DFT results

PET-MAD, in a cluster expansion on structures that the potential relaxed and DFT didn't predicts that L21 Ru2HfSn (pair: Hf Sn) has a critical temperature for disordering predicted by a machine-learned interatomic potential's cluster expansion of 3370 K, a temperature at which the structure becomes fully disordered in a cluster expansion trained on machine-learning potential energies of 3710 K, a fraction of antisite defects at 1000 K (ML potential cluster expansion) of 0.0 % and a chemical ordering energy from a cluster expansion fitted to a machine-learning potential of 109 meV per atom. r2SCAN meta-GGA predicts that HfZrO2S2 [P2_1, monoclinic] has a B_0 of 147 GPa. r2SCAN meta-GGA gives BaRuO3 [P6_3/mmc, hexagonal] an area-weighted mean surface energy from the Wulff construction of 0.71 J m-2, a surface area fraction of the dominant form on the equilibrium crystal shape of 70 %, a flatness of the crystal's equilibrium form of 1, an elongation of the Wulff shape of 2.35, a degree of sphericity of the equilibrium crystal habit of 0.85 and a ΔE_f (5 nm particle) of -1.925 eV/atom. r²SCAN+rVV10 gives NiW4Mo3S14 [R3] a cell volume per atom of 17.5 A^3/atom. r²SCAN+rVV10 gives Ca2BiRu2O7 [Cmc2_1, orthorhombic] a cell volume per atom of 12.4 A^3/atom. r²SCAN (on a learned potential's structures, which DFT didn't relax again where its forces were small, with any size correction from that potential's own relaxations) gives Ba12Zr9W2O36 [Cmmm, orthorhombic] (ion: Cu, by: interstitial, directions: 1) an interstitial Cu migration barrier along the lowest-energy path of 4.30 eV. r²SCANh gives Ag15CuGa8B8O32 [C2, monoclinic] a computed band gap with SOC of 1.02 eV, a ρ of 6.64 g/cm^3 and a signed distance to the hull of all other phases (positive above) of 90 meV per atom. r²SCAN+U predicts that Sr5V3O13 [P-3, trigonal] has a B_0 of 75 GPa. r²SCAN+rVV10 gives 2H-VS2 an energy barrier for interlayer sliding of 1.49 meV/Å^2 and an interlayer sliding barrier (at the harder gap if there are two) of 1.49 meV/Å^2. DFT (PBEsol) predicts that Hf3TaWSi3N [P-31m, trigonal] has a computed band-gap energy of 0.00 eV. r2SCAN meta-GGA gives a (111) slab of antiperovskite Co3InN an E_surf of 1.47 J m-2. r2SCAN meta-GGA predicts that Mg3Hf3Ni15Si7 [R3m, rhombohedral] has a ΔE_f of -0.61 eV/atom. r²SCAN+rVV10 predicts that RhSiTe [P-3m1, trigonal] has a net magnetization of 0.00 μ_B/atom. r²SCAN+U gives Ba3Cu3Sc4O12 [I4/mcm, tetragonal] a ΔE_f of -2.87 eV/atom. r2SCAN meta-GGA gives PrIrH6 [R-3m, rhombohedral] (remark: 4f levels left out) a computed band-gap energy of 2.68 eV. r²SCAN+rVV10, harmonic gives AlB12C6N10 [Amm2, orthorhombic] a r2SCAN wavenumber of the lowest Γ-point optical phonon (negative when imaginary) of 23 cm^-1, a largest vibrational wavenumber at the Brillouin-zone centre (r2SCAN, LO shift omitted) of 1552 cm^-1, a lowest cell-doubling phonon frequency (r2SCAN, negative if imaginary) of 12 cm^-1, a r²SCAN minimum phonon frequency (negative if imaginary, otherwise set to 0) of 0 cm^-1, a r²SCAN maximum phonon frequency ω_max of 1604 cm^-1 and a first moment of the normalized r2SCAN phonon density of states of 820 cm^-1. r2SCAN meta-GGA gives Cd5ZnO6 [C2/m] a high-frequency dielectric constant ε_∞ (r2SCAN) of 5.73. r²SCAN+U+rVV10 gives VO2(OH) [P-1] a computed minimum direct band gap of 2.17 eV. r²SCAN+rVV10 gives Pb8Tb18RuI18 [P-3m1, trigonal] a cell volume per atom of 34.9 A^3/atom. r2SCAN meta-GGA predicts that Tl2Sc6Sb3Te6 [P6_3/mcm, hexagonal] has a computed band-gap energy of 0.00 eV. r2SCAN meta-GGA predicts that PtCu8 [P-1] has a B_0 of 174 GPa. r2SCAN meta-GGA predicts that Sr16UTa6TcO24N8 [P1, triclinic] has a maximum on-site magnetic moment of 1.61 Bohr magnetons, a saturation magnetisation μ_0M_s of 0.00 T and an energy change from FM to the most stable non-FM ordering of -1 meV per magnetic atom. r2SCAN meta-GGA predicts that Na2Ti5O10 [Cmcm, orthorhombic] (remark: the magnetic order is undecided) has a maximum on-site magnetic moment of 0.40 Bohr magnetons, a saturation magnetisation μ_0M_s of 0.00 T, an absolute spin polarisation at the Fermi level of 0.00 % and an energy change from FM to the most stable non-FM ordering of 0.0 meV per magnetic atom. r2SCAN meta-GGA predicts that TiPd4In3 [Pmmn, orthorhombic] has a ΔE_f of -0.58 eV/atom.